Calculated properties

| crystal | space group | functional | remark | bulk over shear modulus | longitudinal sound speed [km/s] | transverse sound speed [km/s] | mean sound speed [km/s] | Debye temperature [K] | minimum lattice thermal conductivity [W/(m K)] |
|---|---|---|---|---|---|---|---|---|---|
| HfTiMnIr | F-43m | r2SCAN meta-GGA | metallic, and in good metals electrons carry most of the heat | 2.10 | 5.18 | 2.80 | 3.12 | 375 | 0.97 |
| Ca4NiCo3Si8O24 | P1 | r2SCAN+U | - | 1.84 | 7.42 | 4.17 | 4.64 | 619 | 1.8 |
| ScHfRuIr | F-43m | r2SCAN meta-GGA | metallic, and in good metals electrons carry most of the heat | 1.98 | 5.05 | 2.77 | 3.09 | 360 | 0.90 |
| Ba2Ir3O10 | C2/m | r2SCAN meta-GGA | - | 2.03 | 5.03 | 2.74 | 3.06 | 387 | 1.1 |
| ZrVP | P4/nmm | r2SCAN meta-GGA | metallic, and in good metals electrons carry most of the heat | 2.39 | 6.76 | 3.50 | 3.92 | 469 | 1.2 |
| CrRh6Ga | P4/mmm | r2SCAN meta-GGA | metallic, and in good metals electrons carry most of the heat | 2.02 | 5.93 | 3.24 | 3.61 | 450 | 1.2 |
| KGe3TaO9 | P-6c2 | r2SCAN meta-GGA | - | 1.82 | 5.19 | 2.93 | 3.26 | 389 | 0.99 |
| LaAu2Al2 | P4/nmm | r2SCAN meta-GGA | metallic, and in good metals electrons carry most of the heat | 2.46 | 4.13 | 2.12 | 2.37 | 257 | 0.62 |
| V8Mo3 | C2/m | r2SCAN meta-GGA | metallic, and in good metals electrons carry most of the heat | 5.06 | 5.96 | 2.36 | 2.67 | 331 | 1.0 |
| MnSnS4 | P2/m | r2SCAN+rVV10 | - | 1.63 | 4.11 | 2.39 | 2.65 | 286 | 0.65 |
| ScZrMnNi3 | R3m | r2SCAN meta-GGA | metallic, and in good metals electrons carry most of the heat | 1.84 | 5.85 | 3.28 | 3.65 | 449 | 1.2 |
| Sr6Ga5N | R-3c | r2SCAN meta-GGA | metallic, and in good metals electrons carry most of the heat | 1.54 | 4.01 | 2.37 | 2.63 | 259 | 0.53 |